First-principles data

A surface Si atom (bonded to 4 Si; level with the surface's top heavy atom; one of 3 alike) of bare Si(111), with adatoms and rest atoms (2×2) was studied in r2SCAN ΔSCF on r2SCAN+rVV10 geometries (remark: the real surface's full reconstruction is left out), where its core-level Si 2p3/2 binding energy (from the vacuum level, calibrated to one measured line) equals 104.58 eV, its core-level Si 2p3/2 binding-energy shift (relative to the substrate's own line) equals 0.51 eV, its initial-state part of the Si 2p3/2 shift (relative to the substrate's own line) equals 0.74 eV and its final-state (screening) part of the Si 2p3/2 shift (relative to the substrate's own line) equals -0.23 eV.

amorphous SiO2 with 2.1 OSiMe3 and 2.1 OH per nm² was studied in r2SCAN ΔSCF on r2SCAN+rVV10 geometries (remark: its lab check passed, but had no case like this; one small patch, and a learned potential made the glass; the surface is metastable, as it has a lower form), where its core-level Si 2p3/2 binding energy (interior line, about 7 Å deep, from the vacuum level, calibrated to one measured line) equals 108.38 eV and its core-level O 1s binding energy (interior line, about 7 Å deep, from the vacuum level, calibrated to one measured line) equals 537.58 eV.